Computed values

Task: estimate the DFT-r2SCAN result for tetragonal BaSiP2 (I-42d).
Answer: E_f -0.84 eV per atom

Q: What does DFT-r2SCAN give for PdCuZn2 (Fm-3m)?
A: The E_f is -0.33 eV per atom.